DFT results

LAK run on Y_Hf substitutional defect in the Mo(110)/m-HfO₂(010)/Mo(110) heterostructure, 2.6 Å from the electrode's outer plane at interface 1, at a site bonded to 1 Mo + 5 O, 9.4×10¹³ per cm² (remark: one site in one model) finished: electron transfer to the electrode from the defect (QTAIM/Bader), number of electrons = -0.24, atoms-in-molecules (AIM) net charge on the yttrium atom = 2.10 e